Computed values

## non-crystalline In–Ga–Zn oxide with [In]:[Ga]:[Zn] = 2:1:2, O atom (bonded to 2 In and 2 Zn; 2.64 Å from the defect) at an O vacancy (charge +2; the missing O was bonded to 3 In; nearest metals In at 2.2 Å, In at 2.9 Å, In at 3.0 Å, Zn at 3.1 Å and Ga at 3.6 Å)
LAK on r2SCAN geometries results
remark: such values missed their lab check; a learned potential made the glass
oxygen-17 quadrupolar coupling C_Q: 2.85 MHz

## surface reaction Ti(CH3CH(CH2)CH3)Cl3(ads) → Ti(CH3C(CH2)CH3)Cl3(ads) + H(ads) on Al-terminated Al3Ti(110)
rev-vdW-DF2 results
remark: this method missed its lab check; further bonds break past the saddle
barrier height from the adsorbed reactant to the transition state: 0.74 eV

## pristine Rh(111), surface Rh atom (bonded to 9 Rh, and to Si and Br of the adsorbate; 0.2 Å above the adsorbate-free surface's top heavy atom) beside reacted SiBr4 (split into BrSi (on Rh) and 3 × Br (on Rh)), at a coverage of 1.01/nm²
r2SCAN+rVV10 results
remark: other products may be lower
lower end of the Rh–Rh bond-length range: 2.71 Å
max. Rh-Rh bond distance: 2.79 Å
rhodium–silicon bond distance to the adsorbate: 2.34 Å
rhodium–bromine bond distance to the adsorbate: 2.55 Å

## bare Mo(110) surface, reaction Mo(NtBu)2(NMe2)2 → Mo(NtBu)2(NMe2)* + NMe2* (Mo(NtBu)2(NMe2)2 = bis(tert-butylimido)bis(dimethylamido)molybdenum) at a full inhibitor layer of 3-hexyne (bound by hexyne → C6H9* + ½ H2; 3.3 per nm²), at a gas pressure of 10 Pa, in a 1.54 nm² simulation cell
transition-state theory on rev-vdW-DF2//r2SCAN+rVV10 results
remark: not checked against measurements; from a constrained structure, not a true saddle; its electronic state is in doubt; with estimated vibrations
Arrhenius activation energy for reaction from the adsorbed state (250 °C): 3.83 eV
log10 of the forward rate constant from the adsorbed state (s⁻¹) at 250 °C: -28.5

## 3C-SiC [F-43m], Ba substituting for Si (BaSi), net charge: +2, number of unpaired electrons: 4
r2SCAN results
Ba off-site displacement Δr: 0.00 Å

## bare Cu(111) surface, reaction CF3COOH → O2CCF3* + H*, cell footprint 0.88 nm²
RPBE//r2SCAN+rVV10 results
remark: not checked against measurements
reaction energy with the products still adsorbed, referenced to the separated reactants: 0.01 eV

## amorphous HfO2 with 6.7 OH/nm², reaction O-H* + Hf(MeCp)2Me2 → O-Hf(MeCp)Me2* + MeCpH (Hf(MeCp)2Me2 = dimethylbis(methylcyclopentadienyl)hafnium) at a full inhibitor layer of (dimethylamino)trimethylsilane (bound by SiMe3(NMe2) + H* → SiC3H9* + C2H7N; 2.5 per nm²), less one molecule per cell,, at a gas pressure of 10 Pa, in a 1.19 nm² simulation cell
transition-state theory on optB88-vdW//r2SCAN+rVV10 results
remark: not checked against measurements; one patch of a glass that a learned potential made; with estimated vibrations
base-10 logarithm of the per-site net rate in s⁻¹ at 150 °C, assuming no competing reactions: -19.2
base-10 logarithm of the per-site net rate in s⁻¹ at 250 °C, assuming no competing reactions: -15.7
base-10 logarithm of the per-site net rate in s⁻¹ at 350 °C, assuming no competing reactions: -13.6

## Al3Hf [I4/mmm], Hf_Al-V_Al pair, D0₂₂ phase
RPBE results
remark: the same calculation in r2SCAN missed its lab check on diffusion in compounds; its lowest form is Hf vacancy plus 2 × Hf on Al's site
defect formation energy (effective), E_f^eff, for the on-stoichiometry crystal at 300 °C: 2.31 eV

## SiClBr2 + F⁺ + 2e⁻ channel in the electron ionization of gas-phase SiFClBr2
r2SCAN-D4//ωB97X-D3(BJ) results
remark: not checked against measurements
minimum energy thermochemically required for the reaction at 0 K: 23.81 eV

## isolated neutral O–Ar atom pair, unrestricted formalism, lowest electronic state obtained
scalar-relativistic r2SCAN results
Nα − Nβ at R = 0.1 Å: 2
Nα − Nβ at R = 0.125 Å: 2
Nα − Nβ at R = 0.15 Å: 2
Nα − Nβ at R = 0.2 Å: 2
Nα − Nβ at R = 0.25 Å: 2
Nα − Nβ at R = 0.3 Å: 2

## the aqueous cleavage of the Si-O bond of Si(OSiH3)2F-OSiH3 (a cluster model of SiO2) by two HF, 3 further explicit waters, etchant at 1 mol/L, its parts already together, associative path
ωB97M-V/SMD//B3LYP-D4 results
remark: this method missed its lab check
electronic energy of the product complex relative to the isolated reactants: -62.3 kJ mol⁻¹

## amorphous InGaZnO4 (cooled at 270 K/ps), Ga atom (bonded to 4 O; 3.54 Å from the defect) at interstitial H (charge -1; as a hydroxyl; nearest metals Ga at 2.2 Å, Ga at 2.3 Å, Ga at 2.6 Å, Zn at 2.7 Å and Ga at 2.8 Å)
HSE06 on r2SCAN geometries results
remark: such values missed their lab check; a learned potential made the glass; metals trap two of the electrons, and in HSE06 such forms are almost never as stable as charge +1; includes a lasting rearrangement of the glass
⁷¹Ga quadrupole coupling constant (C_Q): 12.0 MHz

## Ru segregated to the coincidence interface between Mo(110) and TiN(001), solute replacing the most open Mo atom, one per 0.84 nm², 12:10 surface-cell coincidence, 26.2° rotation, strain on TiN -1.9% and -4.1%
r2SCAN results
remark: not checked against measurements; an idealized interface, with no sites tried inside the TiN
energy change on moving the solute from a substitutional site in bulk Mo to the segregation site: -0.66 eV

## ZrCl4 on the 2×1 reconstructed Si(100) surface terminated by one F per dimer atom, adsorbed without dissociation, 0.85/nm²
rev-vdW-DF2//r2SCAN+rVV10 results
remark: not checked against measurements; at best metastable, as a reacted form is lower in r2SCAN+rVV10
E_ads (negative for stable adsorption): -0.48 eV

## non-crystalline In–Ga–Zn oxide with [In]:[Ga]:[Zn] = 2:2:1, Zn atom (bonded to 5 O at 1.99 to 2.14 Å), sample 5, generated by quenching, no defect introduced
HSE06 on r2SCAN geometries results
remark: such values missed their lab check; a learned potential made the glass
⁶⁷Zn quadrupolar coupling constant C_Q: -12.0 MHz

## short-circuited Ir(111)/ZrO2(111)/Ir(111) capacitor with the film in the ferroelectric Pca2_1 phase, 6 cation layers thick, fcc Ir strained to match the film, abrupt interfaces, single domain, polarization referenced to cubic fluorite
RPBE on r2SCAN+rVV10 geometries results
remark: not checked against measurements
electric field in the film perpendicular to the interfaces (positive in the polarisation direction): 1.2 MV/cm

## AsH3 adsorbed on fluorinated monoclinic ZrO2(-111), with 18.0 F per nm², coverage 0.75 per nm², intact
ωB97M-V//r2SCAN+rVV10 results
remark: not checked against measurements; the surface is metastable, as it has a lower form; a bond of the surface opens
E_ads (negative for stable adsorption): -0.54 eV

## 5-layer stack of WSe2 in AbA BcB CaC BcB AbA stacking, stacking listed bottom to top, anions in uppercase
rev-vdW-DF2 with spin-orbit coupling results
remark: not checked against measurements
CBM at 0.56 of Γ→K vs. vacuum (top surface): -4.057 eV
share of the CBM partial charge density in layer 1 from the bottom: 15 %
share of the CBM partial charge density in layer 2 from the bottom: 24 %
share of the CBM partial charge density in layer 3 from the bottom: 22 %
share of the CBM partial charge density in layer 4 from the bottom: 24 %
share of the CBM partial charge density in layer 5 from the bottom: 15 %

## the gas-phase dissociative electron attachment e⁻ + Nb(O)Me → NbMe + O⁻
CCSD(T)//ωB97X-D3(BJ) results
remark: not checked against measurements; some of this molecule's thresholds have a large triples correction
minimum energy thermochemically required for the reaction at 0 K: 6.36 eV

## β-Si3N4(0001) passivated by 6.0 NH2 and 6.0 NH per nm², etch step (*N)2(*NH)Si(NH2) + HF(g) + HF(g) → (*N)2(*NH)SiF + HF(g) + NH3(g) (HF replacing NH2, with a second HF as the proton's relay), simulation cell with a 1.50 nm² cross-section parallel to the surface
HSE06-D3(BJ)//r2SCAN+rVV10 results
remark: r2SCAN+rVV10 missed its lab check on barriers; a higher saddle may lie on the way; the saddle covers only a later part of the step; the saddle covers only part of the step
reverse activation energy from the adsorbed products: 1.31 eV

## reaction NH2OH + Ge(OH)3(OGe(OH)3) → Ge(OH)3(ONH2) + Ge(OH)4 in aqueous solution, 1 M undissociated species in pure water, implicit solvent only
DLPNO-CCSD(T)/CBS//B3LYP-D4 plus ωB97M-V/SMD solvation results
remark: checked against only a few measurements
Gibbs free energy of reaction at 25 °C: 6.0 kJ mol⁻¹

## O-site F dopant in amorphous InGaZnO (In/Ga/Zn = 3/2/1), EF = E_CBM, μ referenced to ½F2 and ½O2
HSE06 (relaxed in HSE06) results
remark: a learned potential made the glass; not checked against measurements
site-to-site variation (standard deviation) of ΔHf for the defect with charge +1: 0.28 eV

## aqueous cleavage of the Hf-O bond of Hf(OH)3-OY(OH)2(H2O) (a cluster model of doped or mixed HfO2) by HCl, explicit solvation by 3 extra waters, 1 molar etchant in preassociated form, bond from metal to entering group formed first
ωB97M-V/C-PCM//B3LYP-D4 results
remark: this method missed its lab check; includes the metal's uptake of water; the metal may hold too few waters; forms with a further bridge, which can be much lower, were left out
ΔG of the reactant complex vs. separated reactants (25 °C): -196.1 kJ mol⁻¹
ΔG‡(TS1) vs. separated reactants (Hf–Cl formation, 25 °C): -182.9 kJ mol⁻¹
Gibbs energy with respect to the infinitely separated reactants of the intermediate with the bond intact and a new group other than water coordinated to the metal at 25 °C: -206.7 kJ mol⁻¹
Gibbs free energy of TS2 (Hf–O bond cleavage) relative to the separated reactants at 25 °C: -119.1 kJ mol⁻¹
ΔG of the product complex vs. separated reactants (25 °C): -123.3 kJ mol⁻¹

## wurtzite AlN [P63mc], N on the Al site (NAl), charge -3, spin 1/2, about C1 symmetry, nucleus: N with 4 Al at 1.80 to 2.10 Å, 2.83 Å from the atom with the most spin
HSE06 results
p contribution to the site's PAW-sphere spin magnetisation: 0.012 electrons